Calculated properties

r2SCAN+rVV10 predicts that HgIn2Bi in Fm-3m has a theoretical band gap with spin-orbit coupling of 0.00 eV.

r²SCAN predicts that trigonal Ga2ZnAu2Ca in #164 has a theoretical band gap with spin-orbit coupling of 0.00 eV.

r²SCAN predicts that Ca2Au5Ga2 in P4/mmm has a theoretical band gap with spin-orbit coupling of 0.00 eV.

r²SCAN gives orthorhombic SnAlSr2S5 in #36 a theoretical band gap with spin-orbit coupling of 0.00 eV.

r2SCAN+rVV10 predicts that orthorhombic Cu2Fr2Cl5 in #74 has a theoretical band gap with spin-orbit coupling of 0.00 eV.

r²SCAN predicts that orthorhombic AuLaGe2 in #63 has a theoretical band gap with spin-orbit coupling of 0.00 eV.

r²SCAN predicts that monoclinic Ag2IrBa6 in #14 has a theoretical band gap with spin-orbit coupling of 0.00 eV.

HSE06 predicts that monoclinic ZrBiSr2O6 in #14 has a theoretical band gap with spin-orbit coupling of 0.00 eV.